We ran ωB97M-V//ωB97X-D3(BJ) on the breakup of the free negative ion CHCl⁻ into CH⁻ and Cl fragments (remark: not checked against measurements) and found that its E_diss at 0 K is 4.03 eV.